Computed values

At the MACE-MPA-0 (machine-learned potential) level, V3Cr6Mo3Ge4 (space group P1) shows an enthalpy of formation of -0.19 eV atom⁻¹. At the DFT-LDA level, a neutral Sr vacancy in Sr2RhCoSi2 (space group P-4m2) (24-atom cell) shows a density of states within about 0.4 eV of the Fermi energy of 0.593 states/eV per atom. At the r²SCAN level, substitutional bismuth on the zirconium site (BiZr) in Mg<sub>2</sub>HfZrN<sub>4</sub> (space group #10) (1 in every 4 substituted) shows a calculated largest energy gap near the Fermi level of 0.452 eV and a calculated occupied-unoccupied gap of 0.000 eV. According to r²SCAN, a neutral oxygen vacancy (VO) in Ti<sub>9</sub>In<sub>3</sub>O<sub>2</sub> (space group #164) (relative to the pure elements, supercell of 28 atoms) has an E<sub>f</sub> of 5.58 eV.